DFT results

At the HSE06 level, Bi on Si's site next to Pt on Si's site in diamond cubic Si [Fd-3m] (charge 0, spin 1/2, about Cs symmetry, nucleus: Pt with 3 Si at 2.31 to 2.33 Å and 1 Bi at 2.65 Å, part of the defect and with the most spin) (remark: transition-metal guests' couplings missed their lab check; the ground state is unsure; much of the isotropic part may be the PAW potential's error; the orbital term is left out, and may be large) shows an isotropic ¹⁹⁵Pt hyperfine coupling constant A_iso of 1958 MHz.
According to DD-PBE0 on HSE06 geometries, Pt_Hf in HfZrO4 [Pc] (polar orthorhombic phase, Hf and Zr in alternate (001) planes, charge -1, spin 1/2, about C1 symmetry, nucleus: Pt with 5 O at 2.02 to 2.20 Å, part of the defect and with the most spin) (remark: transition-metal guests' couplings missed their lab check; much of the isotropic part may be the PAW potential's error; the orbital term is left out, and may be large) has an isotropic ¹⁹⁵Pt hyperfine coupling constant A_iso of 1595 MHz.